Calculated properties

Crystal & Space group & System & Method & Calculated band gap [eV] \\
\hline
InGa$_3$P$_4$ & P3m1 & biaxial ε$_∥$ = -1%, (10$\bar{1}$0) plane & GLLB-SC & 1.55 \\
Mg$_2$CdZnS$_4$ & P3m1 & biaxial ε$_∥$ = -1.2%, (0001) plane & LDA & 1.65 \\